{"compound": "NbNiGe", "space_group": "I4/mmm", "system": "(001) surface, 6.4 Å film", "method": "r2SCAN-L", "remark": "doubtful: it includes the strain energy of another functional's geometry", "specific surface energy [J/m2]": 1.9}
{"compound": "Ag2PdPt5", "space_group": "Fmmm", "method": "PET-OMat-S (machine-learned potential)", "V/N [Å³/atom]": 16}
{"compound": "SrCl4", "space_group": "P-1", "system": "I replacing Cl (site 3 of 4), 1 out of 24", "method": "AM05", "remark": "doubtful: it includes the strain energy of another functional's geometry", "substitution energy [eV]": -0.4}
{"compound": "Sc4Ag2InAl", "space_group": "R-3m", "system": "neutral Ag-on-Sc antisite (next to 4 Ag, 3 Al, 1 In and 6 Sc), 32-atom cell", "method": "HSE06 hybrid DFT", "DOS within ~0.4 eV of EF [states/eV per atom]": 0.498}
{"compound": "PtTa5(110) slab", "space_group": "C2/m", "system": "12.7 Å thick film", "method": "DFT (PBEsol)", "DOS within ~0.2 eV of EF [states/eV per atom]": 0.761}
{"compound": "NbRuP", "space_group": "Pnma", "system": "(001) surface, 10.7 Å film", "method": "DFT (PBEsol)", "electron work function [eV]": 4.0}
{"compound": "GaNi2La(10-10) slab", "space_group": "P6_3/mmc", "system": "14.4 Å thick film", "method": "DFT-LDA", "DOS within ~0.2 eV of EF [states/eV per atom]": 0.732}
{"compound": "Nb2Ta3HfN6", "space_group": "P3m1", "system": "neutral vacancy on the Hf sublattice, 48-site supercell, all Δμ = 0 relative to the elemental phases", "method": "DFT (PBEsol)", "formation energy [eV]": 1.7}
{"compound": "Ga3Fe13", "space_group": "Amm2", "method": "DFT (PBEsol)", "DOS within ~0.4 eV of EF [states/eV per atom]": 0.895, "electron spin polarization in an energy window around EF [%]": -16.42, "maximum local spin moment [μB]": 2.395}
{"compound": "hexagonal LaH3O3(0001) slab", "space_group": "P6_3/m", "system": "9.5 Å thick film", "method": "MS1", "ionization potential (IP) [eV]": 5.5}
{"compound": "Co8RhS8", "space_group": "I4/mmm", "method": "optB88-vdW", "DOS within ~0.4 eV of EF [states/eV per atom]": 0.460}
{"compound": "SnMnAg2S4", "space_group": "I-4", "system": "Bi replacing Sn, 1 out of 4", "method": "PBEsol+DMFT", "maximum PM-phase persistent d-shell moment [μB]": 4.735, "largest instantaneous d-electron local moment [μB]": 4.764}